Simulation summary

PBEsol predicts that trigonal K3BiAs6Se12 [P-3] (under uniaxial strain of +2% in the [1-100] direction, other dimensions fixed) has a strain energy of 1.019 meV per atom and a uniaxial stress (+ tensile, − compressive) of 0.722 GPa. BEEF-vdW predicts that monoclinic MnPtO4 [C2/m] has a formation energy of -1.0 eV/atom. TM gives tetragonal Ag5Cu [P4/mmm] a volume per atom of 16 Å^3/atom. PBEsol predicts that chalcopyrite copper aluminum ditelluride has an electron effective mass of 0.10 m_0.